LAK on r²SCAN geometries run on amorphous Ga-Zn oxide (Ga:Zn = 1:5), Zn atom (neighbours O at 1.94, 2.02 and 2.02 Å; nearest metal Zn at 2.73 Å; 1.82 Å from the defect) at an O vacancy (charge +1; the missing O was bonded to 1 Ga and 2 Zn; nearest metals Zn at 1.7 Å, Zn at 1.8 Å, Ga at 2.5 Å, Zn at 2.7 Å and Zn at 2.8 Å) (remark: not checked against measurements; a learned potential made the glass; the isotropic part lacks core polarization; this form is never the stable one in HSE06) finished: ⁶⁷Zn Fermi contact coupling constant = 192 MHz, ⁶⁷Zn HFC tensor principal value of least magnitude = 180 MHz, ⁶⁷Zn hyperfine tensor eigenvalue of second-largest magnitude = 183 MHz, largest-magnitude ⁶⁷Zn A-tensor principal component = 214 MHz
HISS run on interstitial H2O (molecular or as 2 OH) in amorphous InGaZnO₄ quenched at 3 K/ps, at a site beside a void where it rests at charge 0 as two hydroxyls, with O bonded to Ga at 1.91 Å, Zn at 2.01 Å, Zn at 2.09 Å, and O bonded to Ga at 2.01 Å, In at 2.26 Å (remark: a learned potential made the glass; not checked against measurements, and a related check on crystals missed; one site in one model) finished: energy of two hydroxyls relative to the intact molecule = -1.19 eV